At the r2SCAN+rVV10 level, 2-propanol adsorbed on bare Cu(100) (intact molecule, surface coverage 0.99 nm^-2) shows a length of the shortest adsorbate-to-surface O-Cu bond of 2.23 Å and a largest C-O bond length change upon adsorption of 0.035 Å.